Simulation summary

anatase polymorph of TiO₂ with substitution of 1 Ti by Ga and 1 O by Cl in every 8 formula units, lowest-energy configuration found, zero stress, space group P1, axes of the ideal anatase cell with a ≤ b by PBEsol on r²SCAN+rVV10 geometries (remark: not checked against measurements) => mean Born effective charge Z*_aa of Cl -0.48 e, ⟨Z*_bb⟩ of Cl -2.51 e, average Born effective charge of Cl along the c axis -1.09 e, mean Born effective charge Z*_aa of O -3.04 e, ⟨Z*_bb⟩ of O -2.37 e, average Born effective charge of O along the c axis -2.66 e